DFT results

ωB97X-D3(BJ) gives the gas-phase abstraction Si(CH3)3(N(CH3)2) + F → Si(CH3)3(N(CH2)(CH3)) + HF a F-H bond length in the second product (bond formed by the reaction) of 0.93 angstrom, a MBO(F–H) for the new bond in the second product of 0.97 and a Hirshfeld charge at the F center of the second product of -0.22 e.